Formula & Space group & Case & Functional & Remark & Result \\
\hline
Zr2TiWN4 & C2/m & - & PBEsol+DMFT & - & long-time d-shell moment in the paramagnet (maximum over sites) 0.082 μ_B; maximum instantaneous local moment of a d shell 1.377 μ_B; quasiparticle mass renormalisation 1.047 \\
NiIrCu6 & P4/mmm & +2% biaxial strain in the (001) plane & r²SCAN & - & electronic density of states near the Fermi level (within about 0.2 eV) 0.619 states/eV per atom; strain energy per atom 1.511 meV per atom; average in-plane normal stress (+ tensile, − compressive) 0.655 GPa \\
In2GaAs3 & P-4m2 & - & r²SCAN & - & heat of formation -0.39 eV per atom \\
Sr2CuSeO6 & I4/m & with the lattice vectors of Sr2CuTeO6 & r²SCAN & - & largest atomic spin magnetic moment 0.614 μ_B \\
Pd3Ni2AgIn2 & R3m & - & r²SCAN & - & average volume per atom 15.3 Å³/atom \\
Ca2CrP3 & P-1 & -1% biaxial strain in the (001) plane & PBEsol+DMFT & - & long-time d-shell moment in the paramagnet (maximum over sites) 0.480 μ_B; maximum instantaneous local moment of a d shell 2.011 μ_B; quasiparticle mass renormalisation 1.352 \\
N & Cmcm & at p = 3 GPa & r2SCAN+D3(BJ) & - & effective mass of electrons 1.53 m_0 \\
ScAlO3 & R-3c & - & MACE-MPA-0+D3(BJ) (machine-learned potential) & doubtful: the cell is unstable against strain in DFT & elastic stiffness c11 197.3 GPa; elastic stiffness c12 393.9 GPa; elastic stiffness c13 95.40 GPa; elastic stiffness c33 302.5 GPa; elastic stiffness c44 94.17 GPa \\